Computed values

alpha-NaFeO2-type SrHfN<sub>2</sub>, -2% biaxial strain in the (0001) plane / PBEsol on HSE06 bands + spin-orbit coupling / direction-averaged μ<sub>e</sub> at 300 K 438.6 cm2/V·s / electron mobility at 300 K averaged over directions in the strained plane 449.3 cm2/V·s / out-of-plane electron mobility at 300 K under in-plane strain 417.2 cm2/V·s / p-type carrier mobility at 300 K (orientational average) 186.8 cm2/V·s / average hole mobility in the strained plane at 300 K 231.1 cm2/V·s / hole mobility perpendicular to the strained plane at 300 K 98.24 cm2/V·s
MgCdO2 in R-3m / PBEsol on HSE06 bands + spin-orbit coupling / direction-averaged μ<sub>e</sub> at 300 K 295.4 cm2/V·s / in-plane (basal) electron mobility at 300 K 274.6 cm2/V·s / electron mobility along the c axis at 300 K 337.1 cm2/V·s
ordered Sc<sub>0.5</sub>Al<sub>0.5</sub>N in R3m, rhombohedral, -2% biaxial strain in the (11-20) plane / PBEsol on HSE06 bands + spin-orbit coupling / direction-averaged μ<sub>e</sub> at 300 K 44.83 cm2/V·s / electron mobility at 300 K averaged over directions in the strained plane 44.03 cm2/V·s / out-of-plane electron mobility at 300 K under in-plane strain 46.44 cm2/V·s
Zn3S2Se in I-4m2, -1% biaxial strain in the (100) plane / PBEsol on HSE06 bands + spin-orbit coupling / direction-averaged μ<sub>e</sub> at 300 K 509.4 cm2/V·s / electron mobility at 300 K averaged over directions in the strained plane 505.2 cm2/V·s / out-of-plane electron mobility at 300 K under in-plane strain 517.8 cm2/V·s / p-type carrier mobility at 300 K (orientational average) 69.50 cm2/V·s / average hole mobility in the strained plane at 300 K 89.15 cm2/V·s / hole mobility perpendicular to the strained plane at 300 K 30.21 cm2/V·s
distrontium germanide (Sr<sub>2</sub>Ge) in Fm-3m, cubic, -1% uniaxial strain along [111] / PBEsol on HSE06 bands + spin-orbit coupling / direction-averaged μ<sub>e</sub> at 300 K 56.40 cm2/V·s / electron mobility parallel to the applied stress at 300 K 56.13 cm2/V·s / mean electron mobility transverse to the applied stress at 300 K 56.53 cm2/V·s / p-type carrier mobility at 300 K (orientational average) 13.52 cm2/V·s / μ<sub>h</sub> along the stress axis at 300 K 18.63 cm2/V·s / μ<sub>p</sub> (⊥ stress, avg., 300 K) 10.96 cm2/V·s
anatase-type SnO2 in I41/amd / PBEsol on HSE06 bands + spin-orbit coupling / direction-averaged μ<sub>e</sub> at 300 K 361.1 cm2/V·s / in-plane (basal) electron mobility at 300 K 331.5 cm2/V·s / electron mobility along the c axis at 300 K 420.2 cm2/V·s; vs measured: SnO2 (P42/mnm): electron mobility = 250 cm²/(V s) (bulk, approximate value); SnO2 (phase not stated): electron mobility = 240 cm²/(V s) (single crystal, Hall mobility, highest value, PVT-grown, annealing study); SnO2 (rutile, P42/mnm): electron mobility = 250 cm²/(V s)
SnZnS<sub>2</sub> in R3m, rhombohedral, -0.75% biaxial strain in the (0001) plane / PBEsol on HSE06 bands + spin-orbit coupling / direction-averaged μ<sub>e</sub> at 300 K 16.14 cm2/V·s / electron mobility at 300 K averaged over directions in the strained plane 20.84 cm2/V·s / out-of-plane electron mobility at 300 K under in-plane strain 6.747 cm2/V·s / p-type carrier mobility at 300 K (orientational average) 37.95 cm2/V·s / average hole mobility in the strained plane at 300 K 15.60 cm2/V·s / hole mobility perpendicular to the strained plane at 300 K 82.67 cm2/V·s
zinc-blende cadmium(II) sulfide in F-43m, cubic, +2% uniaxial strain along [110] / PBEsol on HSE06 bands + spin-orbit coupling / direction-averaged μ<sub>e</sub> at 300 K 407.5 cm2/V·s / electron mobility parallel to the applied stress at 300 K 418.0 cm2/V·s / mean electron mobility transverse to the applied stress at 300 K 402.2 cm2/V·s / p-type carrier mobility at 300 K (orientational average) 33.66 cm2/V·s / μ<sub>h</sub> along the stress axis at 300 K 27.36 cm2/V·s / μ<sub>p</sub> (⊥ stress, avg., 300 K) 36.81 cm2/V·s; vs measured: unstrained CdS (P63mc): hole mobility = 0.005 m²/(V s) (300 K, pure); unstrained CdS (sphalerite, F-43m): electron mobility = 20 cm²/(V s)
GaBP2 in R3m / PBEsol on HSE06 bands + spin-orbit coupling / direction-averaged μ<sub>e</sub> at 300 K 505.2 cm2/V·s / in-plane (basal) electron mobility at 300 K 475.0 cm2/V·s / electron mobility along the c axis at 300 K 565.7 cm2/V·s / electron mobility at 300 K averaged over directions in the strained plane 520.3 cm2/V·s / out-of-plane electron mobility at 300 K under in-plane strain 475.0 cm2/V·s / p-type carrier mobility at 300 K (orientational average) 602.3 cm2/V·s
ZnO in P42/mnm, +1.6% uniaxial strain along [001] / PBEsol on HSE06 bands + spin-orbit coupling / direction-averaged μ<sub>e</sub> at 300 K 363.9 cm2/V·s / electron mobility parallel to the applied stress at 300 K 417.6 cm2/V·s / mean electron mobility transverse to the applied stress at 300 K 337.1 cm2/V·s; vs measured: unstrained ZnO (wurtzite, P63mc): electron mobility = 200 cm²/(V s) (bulk)
YAgSe<sub>2</sub> in Pmm2, orthorhombic / PBEsol on HSE06 bands + spin-orbit coupling / direction-averaged μ<sub>e</sub> at 300 K 52.45 cm2/V·s / p-type carrier mobility at 300 K (orientational average) 60.41 cm2/V·s
Si<sub>5</sub>C<sub>3</sub> in I-42m, tetragonal / PBEsol on HSE06 bands + spin-orbit coupling (remark: doubtful: the k-mesh, or the interpolation on it, may be too coarse) / direction-averaged μ<sub>e</sub> at 300 K 2725 cm2/V·s / in-plane (basal) electron mobility at 300 K 3314 cm2/V·s / electron mobility along the c axis at 300 K 1546 cm2/V·s / p-type carrier mobility at 300 K (orientational average) 233.6 cm2/V·s / in-plane (ab) hole mobility at 300 K 259.4 cm2/V·s / mobility of holes in the c direction at 300 K 182.0 cm2/V·s
strontium monotelluride (SrTe) in P6<sub>3</sub>/mmc, hexagonal, -1.2% uniaxial strain along [11-20] / PBEsol on HSE06 bands + spin-orbit coupling / direction-averaged μ<sub>e</sub> at 300 K 51.40 cm2/V·s / electron mobility parallel to the applied stress at 300 K 48.53 cm2/V·s / mean electron mobility transverse to the applied stress at 300 K 52.84 cm2/V·s / p-type carrier mobility at 300 K (orientational average) 62.88 cm2/V·s / μ<sub>h</sub> along the stress axis at 300 K 80.02 cm2/V·s / μ<sub>p</sub> (⊥ stress, avg., 300 K) 54.30 cm2/V·s
Sc<sub>2</sub>CS in R3m, rhombohedral, +1% biaxial strain in the (0001) plane / PBEsol on HSE06 bands + spin-orbit coupling (remark: doubtful) / direction-averaged μ<sub>e</sub> at 300 K 381.4 cm2/V·s / electron mobility at 300 K averaged over directions in the strained plane 466.4 cm2/V·s / p-type carrier mobility at 300 K (orientational average) 104.5 cm2/V·s / average hole mobility in the strained plane at 300 K 16.82 cm2/V·s / hole mobility perpendicular to the strained plane at 300 K 279.8 cm2/V·s
CsNbS<sub>2</sub> in P-6m2, hexagonal / PBEsol on HSE06 bands + spin-orbit coupling / direction-averaged μ<sub>e</sub> at 300 K 25.70 cm2/V·s / in-plane (basal) electron mobility at 300 K 37.22 cm2/V·s / electron mobility along the c axis at 300 K 2.665 cm2/V·s / p-type carrier mobility at 300 K (orientational average) 212.9 cm2/V·s / in-plane (ab) hole mobility at 300 K 256.0 cm2/V·s / mobility of holes in the c direction at 300 K 126.7 cm2/V·s
wurtsalt ZnZrN<sub>2</sub>, at 10 GPa / PBEsol on HSE06 bands + spin-orbit coupling / direction-averaged μ<sub>e</sub> at 300 K 12.27 cm2/V·s / in-plane (basal) electron mobility at 300 K 17.56 cm2/V·s / electron mobility along the c axis at 300 K 1.685 cm2/V·s / p-type carrier mobility at 300 K (orientational average) 130.6 cm2/V·s / in-plane (ab) hole mobility at 300 K 161.4 cm2/V·s / mobility of holes in the c direction at 300 K 69.12 cm2/V·s
ordered ZnS<sub>0.5</sub>Te<sub>0.5</sub> in P3m1, trigonal, +3% uniaxial strain along [0001] / PBEsol on HSE06 bands + spin-orbit coupling / direction-averaged μ<sub>e</sub> at 300 K 317.0 cm2/V·s / electron mobility parallel to the applied stress at 300 K 425.7 cm2/V·s / mean electron mobility transverse to the applied stress at 300 K 262.7 cm2/V·s / p-type carrier mobility at 300 K (orientational average) 99.44 cm2/V·s / μ<sub>h</sub> along the stress axis at 300 K 18.74 cm2/V·s / μ<sub>p</sub> (⊥ stress, avg., 300 K) 139.8 cm2/V·s
NaLiMgTe2 in P3m1 / PBEsol on HSE06 bands + spin-orbit coupling / direction-averaged μ<sub>e</sub> at 300 K 186.5 cm2/V·s / in-plane (basal) electron mobility at 300 K 200.9 cm2/V·s / electron mobility along the c axis at 300 K 157.8 cm2/V·s / p-type carrier mobility at 300 K (orientational average) 16.03 cm2/V·s / in-plane (ab) hole mobility at 300 K 21.87 cm2/V·s / mobility of holes in the c direction at 300 K 4.368 cm2/V·s
zinc monoselenide (ZnSe), +1.8% shear strain between [110] and [001] / PBEsol on HSE06 bands + spin-orbit coupling / direction-averaged μ<sub>e</sub> at 300 K 741.8 cm2/V·s / p-type carrier mobility at 300 K (orientational average) 79.94 cm2/V·s; vs measured: ZnSe (F-43m): electron mobility = 530 cm²/(V s) (300 K, undoped); unstrained ZnSe (zincblende, F-43m): hole mobility = 28 cm²/(V s) (300 K, intrinsic)
MgHfN2 in R-3m, at 2.5 GPa / PBEsol on HSE06 bands + spin-orbit coupling / direction-averaged μ<sub>e</sub> at 300 K 303.1 cm2/V·s / in-plane (basal) electron mobility at 300 K 311.2 cm2/V·s / electron mobility along the c axis at 300 K 286.9 cm2/V·s / p-type carrier mobility at 300 K (orientational average) 100.0 cm2/V·s / in-plane (ab) hole mobility at 300 K 120.4 cm2/V·s / mobility of holes in the c direction at 300 K 59.16 cm2/V·s
WSTe in R3m, rhombohedral, -1% biaxial strain in the (0001) plane / PBEsol on HSE06 bands + spin-orbit coupling / direction-averaged μ<sub>e</sub> at 300 K 355.9 cm2/V·s / electron mobility at 300 K averaged over directions in the strained plane 380.5 cm2/V·s / out-of-plane electron mobility at 300 K under in-plane strain 306.9 cm2/V·s / p-type carrier mobility at 300 K (orientational average) 148.5 cm2/V·s / average hole mobility in the strained plane at 300 K 177.6 cm2/V·s / hole mobility perpendicular to the strained plane at 300 K 90.23 cm2/V·s
GaAlB2N4 in Cm / PBEsol on HSE06 bands + spin-orbit coupling / direction-averaged μ<sub>e</sub> at 300 K 59.96 cm2/V·s / electron mobility at 300 K averaged over directions in the strained plane 74.89 cm2/V·s / out-of-plane electron mobility at 300 K under in-plane strain 30.11 cm2/V·s / p-type carrier mobility at 300 K (orientational average) 68.23 cm2/V·s / average hole mobility in the strained plane at 300 K 85.98 cm2/V·s / hole mobility perpendicular to the strained plane at 300 K 32.73 cm2/V·s
β-tellurium(VI) oxide, -1.2% biaxial strain in the (0001) plane / PBEsol on HSE06 bands + spin-orbit coupling / direction-averaged μ<sub>e</sub> at 300 K 109.6 cm2/V·s / electron mobility at 300 K averaged over directions in the strained plane 99.01 cm2/V·s / out-of-plane electron mobility at 300 K under in-plane strain 130.7 cm2/V·s
MgBe<sub>2</sub>N<sub>2</sub> in P-3m1, trigonal / PBEsol on HSE06 bands + spin-orbit coupling / direction-averaged μ<sub>e</sub> at 300 K 155.6 cm2/V·s / in-plane (basal) electron mobility at 300 K 193.3 cm2/V·s / electron mobility along the c axis at 300 K 80.16 cm2/V·s